Simulation summary

Q: What does r2SCAN+rVV10 give for the reaction O-Y(C5H5)2* + H2O → O-Y(C5H5)(OH)* + CpH (co-reactant's ligand exchange; following O-H* + YCp3 → O-Y(C5H5)2* + CpH; the grafted Y is bonded to one O and one OH of the surface) on hydroxylated bixbyite Y$_2$O$_3$(111) surface with a bridging OH density of 3.1 nm⁻² (1.94 nm² supercell)?
A: The d(Y-O) of the new bond, product is 2.13 angstrom.